Simulation summary

Calculations on orthorhombic carnegieite NaAlSiO4 with r²SCAN yield a formation enthalpy of -3.0 eV atom⁻¹. When NaAlSiO4 (nepheline, P63) is measured, the formation enthalpy is -490.9 kcal/mol (298 K). Calculations on tetragonal Ca2MnGe2 (space group I41/amd) with r²SCAN yield a formation enthalpy of -0.7 eV atom⁻¹. Calculations on Ti5B4N3 (space group P-3m1) with GGA-PBE yield a mass density of 4.95 g/cm³, an E_compound − E_competing phases of 27 meV atom⁻¹, an atomisation energy per atom of 6.97 eV atom⁻¹ and a density of states at the Fermi level of 0.40 per eV per atom. With r²SCAN, we obtain for NbIBr3 (space group P-1) an ion-clamped dielectric constant (r²SCAN) of 5.98. With GGA-PBE, we obtain for Ta3WMoC4 (space group R3m) a volume per atom of 12 Å^3/atom. Calculations on CuGeSeI (space group P3m1) with HSE yield a calculated bandgap of 0.9 eV. Calculations on lanarkite-type Pb2MoO5 with r²SCAN yield a rigidity modulus of 16 GPa and an E-modulus of 42 GPa. With r²SCAN+U, we obtain for cubic Ba2MnPoO6 (space group Fm-3m) a mass density of 7.43 g/cm³ and an E_compound − E_competing phases of 26 meV atom⁻¹.